First-principles data

With DFT-r2SCAN, we obtain for tetragonal MnFe2CoAl4 (No. 123) a largest site-resolved magnetic moment of 3.06 μ_B, a μ0M of 0.20 T, an abs((N_↑ − N_↓)/(N_↑ + N_↓)) at EF of 31 % and a magnetic energy difference ΔE = E_other − EFM (lowest-energy other order) of -36 meV per magnetic atom.

With r2SCAN+U, we obtain for monoclinic Pb7Mn4O15 (No. 7) a compression modulus of 66 GPa.

With Boltzmann equation in r2SCAN+rVV10, with Hg's mass set to 112.4, we obtain for tetragonal ordered Hg0.25Cd0.75Se (No. 115) (temperature: 300, mass of: Hg, mass: 112.4) a directionally averaged κL at 300 K from the r2SCAN phonon BTE with one element's mass altered of 1.13 W/m-K, a r2SCAN Boltzmann-transport lattice thermal conductivity κl along the best-conducting direction at 300 K after mass substitution on one element of 1.16 W/m-K, a minimum over directions of the lattice thermal conductivity κl at 300 K from r2SCAN Boltzmann transport with mass substitution on one element of 1.07 W/m-K, a κL,max/κL,min at 300 K (r²SCAN, BTE, mass of one element modified) of 1.08, a κ_lat (avg., isotopically pure, 300 K, r2SCAN-BTE, mass of one element modified) of 1.14 W/m-K and a r²SCAN BTE mode-averaged phonon linewidth normalized by frequency at 300 K with mass substitution on one element of 5.67 %.

Calculations on orthorhombic BeAl2S4 (No. 62) with DFT-HSE06 yield a computed band gap of 3.58 eV.

With r2SCANh, we obtain for orthorhombic ScSbS3 (No. 33) a volume per atom of 22.7 A^3/atom.

Calculations on trigonal PtHf11S24 (No. 162) with HSE06+D3 yield a magnetic moment per atom of 0.00 μB/atom.

With DFT-r2SCAN, we obtain for BiTiF7 (P21) a crystallographic density Dx of 4.83 g/cm3, a formation energy ΔEcp relative to the most competing phases of -32 meV/atom and a cohesive energy of the solid of 4.66 eV atom⁻¹.

Calculations on cubic LiNi3 (No. 221) with DFT-r2SCAN yield a r2SCAN full-QHA average linear CTE at 300 K of 15.5 ppm/K, a degree of cancellation of the positive thermal expansivity contribution by negative-γ phonon modes at T = 300 K (r2SCAN meta-GGA) of 0.00 % and a Young's modulus × (r2SCAN average linear CTE at 300 K)² of 33.0 J/(m³ K²).

With DFT-HSE06, we obtain for monoclinic Be2B2PN5 (No. 5) a computed direct gap Eg^dir of 5.23 eV, a crystallographic density Dx of 3.39 g/cm3 and a formation energy ΔEcp relative to the most competing phases of 103 meV/atom.

Calculations on monoclinic BeAl2HfN4 (No. 7) with DFT-r2SCAN yield a volume per atom of 10.8 A^3/atom.

Calculations on a (110)-oriented cubic AgHg3 surface (No. 221) with DFT-r2SCAN yield a WF of 4.47 eV.

Calculations on monoclinic Cu5AlSi (No. 8) with DFT-r2SCAN yield a G-modulus of 63 GPa and a tensile modulus of 166 GPa.